antipolar o-Hf0.5Zr0.5O2 (Pbca) with 3.12% Sr cation substitution compensated by 1.56% vacancies on the O sublattice, clamped to the polar phase's (001) plane at +1% biaxial strain, in its own lowest orientation, one quasi-random Zr16Hf15SrO63 cell by LDA (remark: not checked against measurements) → energy relative to the polar o-phase (Pca2_1) film -19.8 meV per formula unit
tetragonal (P42/nmc) HfO2 with Y on 6.25% of the cation sites and compensating vacancies on 1.56% of the O sites, clamped to the polar phase's (111) plane at +1% biaxial strain, in its own lowest orientation, one quasi-random Hf30Y2O63 cell by PBEsol (remark: the same calculation in r2SCAN+rVV10 missed its lab check; the tetragonal cell is distorted, and is tetragonal only on average) → energy relative to the polar o-phase (Pca2_1) film 29.3 meV per formula unit
Ti-doped t-ZrO2 (P42/nmc, 12.5% Ti on cation sites), clamped to the polar phase's (111) plane at +2% biaxial strain, in its own lowest orientation, one quasi-random Zr28Ti4O64 cell by LDA (remark: the same calculation in r2SCAN+rVV10 missed its lab check; the polar phase is strongly distorted; the tetragonal cell is distorted, and is tetragonal only on average) → energy relative to the polar o-phase (Pca2_1) film -2.0 meV per formula unit
nonpolar orthorhombic Pbcn polymorph of HfO2 at an Ti cation fraction of 12.5%, clamped to the polar phase's (001) plane at 0% biaxial strain, in its own lowest orientation, one quasi-random Hf28Ti4O64 cell by r2SCAN+rVV10 (remark: not checked against measurements) → energy relative to the polar o-phase (Pca2_1) film 46.4 meV per formula unit
Pbcn HfO2, clamped to the polar phase's (101) plane at +3% biaxial strain, in its own lowest orientation by PBEsol (remark: not checked against measurements) → energy relative to the polar o-phase (Pca2_1) film 1.5 meV per formula unit
antipolar o-Hf0.5Zr0.5O2 (Pbca) with 6.25% Mg cation substitution compensated by 3.12% vacancies on the O sublattice, clamped to the polar phase's (111) plane at +2% biaxial strain, in its own lowest orientation, one quasi-random Hf15Zr15Mg2O62 cell by HSE06 on r2SCAN+rVV10 geometries (remark: not checked against measurements) → energy relative to the polar o-phase (Pca2_1) film -1.8 meV per formula unit
monoclinic (P21/c) ZrO2 with La on 6.25% of the cation sites and Ta on 6.25% of the cation sites, clamped to the polar phase's (001) plane at 0% biaxial strain, in its own lowest orientation, one quasi-random Zr28La2Ta2O64 cell by LDA (remark: not checked against measurements) → energy relative to the polar o-phase (Pca2_1) film -16.5 meV per formula unit
tetragonal (P42/nmc) ZrO2 with Ce on 12.5% of the cation sites, clamped to the polar phase's (111) plane at -2% biaxial strain, in its own lowest orientation, one quasi-random Zr28Ce4O64 cell by HSE06 on r2SCAN+rVV10 geometries (remark: the same calculation in r2SCAN+rVV10 missed its lab check) → energy relative to the polar o-phase (Pca2_1) film -2.2 meV per formula unit
antipolar o-ZrO2 (Pbca) with 6.25% Lu cation substitution compensated by 1.56% vacancies on the O sublattice, clamped to the polar phase's (111) plane at +2% biaxial strain, in its own lowest orientation, one quasi-random Zr30Lu2O63 cell by HSE06 on r2SCAN+rVV10 geometries (remark: not checked against measurements) → energy relative to the polar o-phase (Pca2_1) film 3.6 meV per formula unit
polar Pca2₁ phase of HfO2 with 6.25 cat.% La and compensating vacancies on 1.56% of O sites, clamped to the polar phase's (001) plane at +1% biaxial strain, in its own lowest orientation, one quasi-random Hf30La2O63 cell by PBEsol (remark: not checked against measurements) → energy relative to the polar o-phase (Pca2_1) film -5.3 meV per formula unit
O-deficient orthorhombic Pca2_1 ZrO2 with uncompensated vacancies on 3.12% of the O sites, clamped to the polar phase's (111) plane at 0% biaxial strain, in its own lowest orientation, Zr32O62 cell by r2SCAN+rVV10 (remark: not checked against measurements) → energy relative to the polar o-phase (Pca2_1) film 0.0 meV per formula unit